{"formula": "Ba4CaTe5", "sg": "I4/mmm", "case": "(110) plane strained biaxially by +0.8%", "xc": "rev-vdW-DF2", "energy relative to the unstrained cell [meV/atom]": 1.444, "mean in-plane stress, positive in tension [GPa]": 0.683}
{"formula": "AuAgCl6", "sg": "R-3", "case": "(0001) plane strained biaxially by -0.5%", "xc": "LDA", "energy relative to the unstrained cell [meV/atom]": 0.163, "mean in-plane stress, positive in tension [GPa]": -0.260}
{"formula": "HfZrPtSe6", "sg": "P3m1", "case": "+1% (0001) biaxial strain, out-of-plane dimension fixed", "xc": "rVV10", "energy relative to the unstrained cell [meV/atom]": 2.226, "mean in-plane stress, positive in tension [GPa]": 1.423}
{"formula": "chalcopyrite AgInS2", "sg": "I-42d", "case": "+3% shear strain between [100] and [001]", "xc": "r2SCAN", "energy relative to the unstrained cell [meV/atom]": 1.453, "shear stress [GPa]": 0.630}
{"formula": "TeSe2", "sg": "C2/m", "case": "-1.5% biaxial strain in the (100) plane", "xc": "LDA", "energy relative to the unstrained cell [meV/atom]": 3.036, "mean in-plane stress, positive in tension [GPa]": -1.075}
{"formula": "CN", "sg": "Pnnm", "case": "(010) plane strained biaxially by -4.5%", "xc": "PBEsol+D3", "energy relative to the unstrained cell [meV/atom]": 86.85, "mean in-plane stress, positive in tension [GPa]": -52.57}
{"formula": "cubic KTaO3", "case": "[111] axis strained uniaxially by +2%", "xc": "LDA", "energy relative to the unstrained cell [meV/atom]": 3.784, "uniaxial stress, positive in tension [GPa]": 5.166}
{"formula": "Ba2GeO4", "sg": "I4/mmm", "case": "+2% uniaxial strain along [001]", "xc": "PBEsol", "energy relative to the unstrained cell [meV/atom]": 2.331, "uniaxial stress, positive in tension [GPa]": 2.446}
{"formula": "SrCa4O5", "sg": "C2/m", "case": "+1.6% (001) biaxial strain, out-of-plane dimension fixed", "xc": "PBEsol", "remark": "doubtful: two programs disagree under PBEsol", "energy relative to the unstrained cell [meV/atom]": 5.789}
{"formula": "In2NP", "sg": "P3m1", "case": "+1.5% biaxial strain in the (0001) plane, other dimensions held", "xc": "HSEsol", "energy relative to the unstrained cell [meV/atom]": 5.963, "mean in-plane stress, positive in tension [GPa]": 3.106}
{"formula": "kesterite-type Cu2ZnGeTe4", "case": "-1.5% (001) biaxial strain, out-of-plane dimension fixed", "xc": "r2SCAN+D3(BJ)-ATM+SOC", "energy relative to the unstrained cell [meV/atom]": 4.851, "mean in-plane stress, positive in tension [GPa]": -1.999}
{"formula": "AlN", "sg": "Fm-3m", "case": "+1% biaxial strain in the (001) plane, other dimensions held", "xc": "vdW-DF3-opt1", "energy relative to the unstrained cell [meV/atom]": 3.023, "mean in-plane stress, positive in tension [GPa]": 5.789}